Formula	Symmetry	Method	Result
CrAl	#129	r2SCAN with spin–orbit coupling	MAE per unit volume 0.28 MJ/m³; MAE 0.047 meV per magnetic atom
Ti5VPt2	P-4m2	r2SCAN with spin–orbit coupling	MAE per unit volume -0.20 MJ/m³; MAE -0.16 meV per magnetic atom
LuCm(PO4)2	#119	r2SCAN with spin–orbit coupling	MAE per unit volume 0.54 MJ/m³; MAE 0.49 meV per magnetic atom
NbFe2Ir	P4/mmm	r2SCAN with spin–orbit coupling	MAE per unit volume -10.9 MJ/m³; MAE -1.9 meV per magnetic atom
Ni6Cu2Al	#136	r2SCAN with spin–orbit coupling	MAE per unit volume -0.015 MJ/m³; MAE -0.0015 meV per magnetic atom
Zr8Mn	#139	r2SCAN with spin–orbit coupling	MAE per unit volume -0.092 MJ/m³; MAE -0.12 meV per magnetic atom
Co3Pt12Cu	P4/mmm	r2SCAN with spin–orbit coupling	MAE per unit volume 0.52 MJ/m³; MAE 0.25 meV per magnetic atom; magnetic anisotropy field H_K 2.7 T; dimensionless magnetic hardness (κ) 1.67; BH_max limit 46 kJ/m³
Fe5Ir	#65	r2SCAN with spin–orbit coupling	MAE per unit volume 2.21 MJ/m³; MAE 0.20 meV per magnetic atom; magnetic anisotropy field H_K 2.4 T; dimensionless magnetic hardness (κ) 0.72; BH_max limit 1053 kJ/m³
HfNbNi2Si4	#99	r2SCAN with spin–orbit coupling	MAE per unit volume -0.15 MJ/m³; MAE -0.053 meV per magnetic atom
CaCo2Ga	#194	r2SCAN with spin–orbit coupling	MAE per unit volume 0.064 MJ/m³; MAE 0.015 meV per magnetic atom
Pd14PtIn	#38	r2SCAN with spin–orbit coupling	MAE per unit volume 0.047 MJ/m³; MAE 0.0048 meV per magnetic atom
CaCoSi2	R-3m	r2SCAN with spin–orbit coupling	MAE per unit volume -0.41 MJ/m³; MAE -0.18 meV per magnetic atom
Ti5CrFe4	#123	r2SCAN with spin–orbit coupling	MAE per unit volume -0.029 MJ/m³; MAE -0.023 meV per magnetic atom
FeNi3Pt4	#139	r2SCAN with spin–orbit coupling	MAE per unit volume 0.27 MJ/m³; MAE 0.044 meV per magnetic atom
CrNi9Ge2	#123	r2SCAN with spin–orbit coupling	MAE per unit volume 0.071 MJ/m³; MAE 0.058 meV per magnetic atom
Mn3FeCo4	#123	r2SCAN with spin–orbit coupling	MAE per unit volume 0.14 MJ/m³; MAE 0.0098 meV per magnetic atom; magnetic anisotropy field H_K 0.16 T; dimensionless magnetic hardness (κ) 0.19; BH_max limit 254 kJ/m³
TaFe2Pd9	#123	r2SCAN with spin–orbit coupling	MAE per unit volume 0.087 MJ/m³; MAE 0.048 meV per magnetic atom
FeB-type MnB	Pnma	r2SCAN with spin–orbit coupling	MAE per unit volume 0.15 MJ/m³; MAE 0.016 meV per magnetic atom; magnetic anisotropy field H_K 0.26 T; dimensionless magnetic hardness (κ) 0.30; BH_max limit 251 kJ/m³
V4AlSn	#123	r2SCAN with spin–orbit coupling	MAE per unit volume -0.21 MJ/m³; MAE -0.030 meV per magnetic atom
MgVO2	Fd-3m	r2SCAN with spin–orbit coupling	MAE per unit volume 0.067 MJ/m³; MAE 0.016 meV per magnetic atom
Fe5Al2	#166	r2SCAN with spin–orbit coupling	MAE per unit volume 1.30 MJ/m³; MAE 0.14 meV per magnetic atom; magnetic anisotropy field H_K 2.0 T; dimensionless magnetic hardness (κ) 0.77; BH_max limit 547 kJ/m³
VTe	#129	r2SCAN with spin–orbit coupling	MAE per unit volume 0.96 MJ/m³; MAE 0.30 meV per magnetic atom
ScFe2Si2	#139	r2SCAN with spin–orbit coupling	MAE per unit volume -0.18 MJ/m³; MAE -0.041 meV per magnetic atom
Ti4FeZn3	#123	r2SCAN with spin–orbit coupling	MAE per unit volume -0.087 MJ/m³; MAE -0.065 meV per magnetic atom